DFT results

formula & symmetry & system & theory & remark & result \\
\hline
β-Ga$_2$O$_3$ & C2/m & N$_\text{O}$–Va$_\text{Ga}$ center, on the Ga site with 4 O neighbours at a mean 1.84 Å and the O site with 3 Ga neighbours at a mean 1.87 Å, net spin 1 μB at charge +1 and 2 μB at charge 0, in a metastable form at charge +1 & DD-r2SCAN & it has rearranged away from the named sites; the same atoms are lower as another defect; one charge is never the lowest (negative U); one vibration describes it poorly; such values missed their lab check & Huang Rhys factor (charge +1, from the geometry of charge 0) 27; effective phonon energy (charge +1, along the +1/0 configuration coordinate) 91 meV; effective phonon energy (charge 0, along the +1/0 configuration coordinate) 51 meV \\
Hf1 O4 Zr1 & Pc & C$_\text{O}$–H$_\text{i}$ center, on the O site with 1 Hf + 2 Zr neighbours at a mean 2.11 Å, net spin 0 μB at charge +1 and 1 μB at charge 0 & DD-r2SCAN & a lower electronic state was found; one charge is never the lowest (negative U); one vibration describes it poorly; from an extrapolated curve; such values missed their lab check & Huang Rhys factor (charge 0, from the geometry of charge +1) 79 \\
alpha-quartz SiO2 & P3221 & B on Si's site next to P on Si's site, net spin 1 μB at charge -1 and 0 μB at charge -2, in a metastable form at charge -2 & DD-r2SCAN & one charge is never the lowest (negative U); the pair isn't bound at some charges; one vibration describes it poorly; such values missed their lab check & Huang Rhys factor (charge -1, from the geometry of charge -2) 54; effective phonon energy (charge -1, along the -1/-2 configuration coordinate) 43 meV; Huang Rhys factor (charge -2, from the geometry of charge -1) 84; effective phonon energy (charge -2, along the -1/-2 configuration coordinate) 27 meV; emission width at 0 K (hole capture at charge -2) 0.68 eV \\
β-Si$_3$N$_4$ & - & C$_\text{Si}$–C$_\text{Si}$ center, net spin 0 μB at charge -2 and 1 μB at charge -3, in a metastable form at charge -2 & HISS & it has rearranged away from the named sites; one charge is never the lowest (negative U); one vibration describes it poorly; such values missed their lab check & Huang Rhys factor (charge -2, from the geometry of charge -3) 22; effective phonon energy (charge -2, along the -2/-3 configuration coordinate) 69 meV; Huang Rhys factor (charge -3, from the geometry of charge -2) 37; effective phonon energy (charge -3, along the -2/-3 configuration coordinate) 61 meV \\
monoclinic HfO2 & P21/c & Mg on Hf's site next to a vacancy of O, on the O site with 3 Hf neighbours at a mean 2.08 Å, net spin 0 μB at charge +2 and 1 μB at charge +1 & HSE06 & one charge is never the lowest (negative U); one vibration describes it poorly; from an extrapolated curve; such values missed their lab check & Huang Rhys factor (charge +2, from the geometry of charge +1) 39 \\
α-Al2O3 & R-3c & C on Al's site, net spin 0 μB at charge -1 and 1 μB at charge -2, in a metastable form at charge -1 & DD-r2SCAN & it has rearranged away from the named sites; one charge is never the lowest (negative U); one vibration describes it poorly; such values missed their lab check & Huang Rhys factor (charge -1, from the geometry of charge -2) 32; effective phonon energy (charge -1, along the -1/-2 configuration coordinate) 89 meV; Huang Rhys factor (charge -2, from the geometry of charge -1) 24; effective phonon energy (charge -2, along the -1/-2 configuration coordinate) 87 meV; emission width at 0 K (hole capture at charge -2) 0.62 eV \\